DFT results

Ag3O [P-31m], neutral O vacancy, 24-site supercell | HSE06 hybrid DFT | DOS within ~0.4 eV of EF: 0.103 states/eV per atom
WReS2Se2 [Cm], sheet, 1 layer | r²SCAN+rVV10 (remark: doubtful) | workfunction: 4.32 eV
(1 1 0) Sc4RuAg3 surface [P4/mmm], thickness t = 11.5 Å | r2SCAN meta-GGA | γ_surf: 1.40 J/m2
BaSrZn6In [P3m1] | SevenNet-l3i5 (machine-learned potential) (remark: doubtful: the cell and its end members may not have kept one structure) | formation energy referenced to the P-3m1 phases of Sr2Zn6In and Ba2Zn6In: 4.467 meV atom⁻¹
(1 1 0) InSn surface [I4_1/amd], thickness t = 3.4 Å | DFT-LDA | calculated bandgap: 0.00 eV; vs lab value: bulk InSn (phase not stated): band gap = 0 eV (a metal, no gap)
(10-10) CrFe3Sb4 surface [P-3m1], thickness t = 6.8 Å | HSEsol | calculated bandgap: 0.00 eV
Zr5Ta3C4 [Cm] | DFT (PBEsol) | bulk modulus B: 167 GPa
Ni5Si [P-62m] | DFT (PBEsol) | c33: 409.5 GPa | c44: 61.24 GPa | isotropic Poisson ratio (VRH): 0.352 | longitudinal sound speed in the polycrystalline material: 6.329 km s⁻¹ | transverse sound velocity vt of the polycrystalline aggregate: 3.022 km s⁻¹ | elastic-constant Debye temperature TD: 464.4 K
BaWO4 [C2/c], Sn substituting for W, 1 in 4 | DFT (PBEsol) | substitutional energy: 7.86 eV
Rb2NbBr4I2 [I4/mmm] | BEEF-vdW (remark: doubtful: a missing or small moment may come from starting with too little spin, or none) | DOS within ~0.4 eV of EF: 0.789 states/eV per atom
Ba2Pt2Ga3Sn [P1] | N12 | DOS within ~0.4 eV of EF: 0.519 states/eV per atom
TaSi2 [P3_212], Ti substitutional on Si, 1/18 substitution | r²SCAN+SOC | DOS within ~0.4 eV of EF: 0.309 states/eV per atom